PBEsol run on Ti4IrCo in P4/mmm (remark: doubtful) finished: net moment = 0.0 μB/atom
TASK run on Pb₂MnGa₂O₆ in R3̄m, at a pressure of 5 GPa finished: net moment = 0.4 μB/atom
PBEsol run on YMn₃Ga₉ in C2/m, using the YMn₃Al₉ cell parameters finished: net moment = 0.0 μB/atom
PBEsol run on PrRhNiGeSb in P4/nmm, on the lattice of PrRhNiSnSb finished: net moment = 0.5 μB/atom
SCAN+rVV10 run on Fe₂NiPd in P4/mmm finished: net moment = 1.7 μB/atom
HSE06 run on Ni₃Cu in I4/mmm (remark: doubtful: the run may have ended in a false, metastable or unconverged electronic or spin state) finished: net moment = 0.5 μB/atom
HISS run on Co3Ni3Cu in Cm finished: net moment = 1.2 μB/atom
HSE06 run on OsPd₈ in I4/mmm finished: net moment = 0.7 μB/atom
r²SCAN run on Mg₃CoO₄ in Cmmm finished: net moment = 0.4 μB/atom
HSE06 run on Mn₄N in Pm3̄m, (110)-plane biaxial strain: +1.5% finished: net moment = 2.7 μB/atom; vs observed: unstrained Mn4N (fcc, Pm-3m): saturation moment per atom = 0.228 μB
r²SCAN run on Fe2NiZnN in P4/mmm finished: net moment = 1.0 μB/atom
LDA+SOC run on VCo in P4/nmm finished: net moment = 0.4 μB/atom
HSE06 run on C15 TaCo2 in Fd-3m finished: net moment = 1.5 μB/atom
r²SCAN run on VPSe in Immm, +2.25% (001) biaxial strain, out-of-plane dimension fixed finished: net moment = 0.3 μB/atom
PBEsol run on Mn₂Ga₃ in P3̄m1, (0001)-plane biaxial strain: -3.6% finished: net moment = 0.6 μB/atom
HISS run on full-Heusler DyPd₂Pb finished: net moment = 1.3 μB/atom
PBEsol run on FePd₄Zn in P4/mmm, shear strain of +3.6% between the [110] and [001] directions (remark: not the ground state) finished: net moment = 0.0 μB/atom
PBEsol run on Au₄MnGa in Cmmm finished: net moment = 0.6 μB/atom
PBEsol run on Rb₂FeF₅ in P4/mmm, under uniaxial strain of +3% in the [001] direction finished: net moment = 0.0 μB/atom
HSE06 run on HfFeSb in P6₃mc finished: net moment = 0.6 μB/atom
PBEsol run on FeRh₂Ge in Fm3̄m finished: net moment = 0.9 μB/atom; vs observed: FeRh2Ge (phase not stated): saturation moment per atom = 0.547 μB (77 K, in 3 kOe)
HSE06 run on RbPrSe₂ in R3̄m, +2.4% (101̄0) biaxial strain, out-of-plane dimension fixed finished: net moment = 0.5 μB/atom
rVV10 run on Fe2As2N3Br3 in P1 finished: net moment = 0.0 μB/atom
HSE06 run on AmOBr, sheet, +2.25% biaxial strain in its plane finished: net moment = 2.0 μB/atom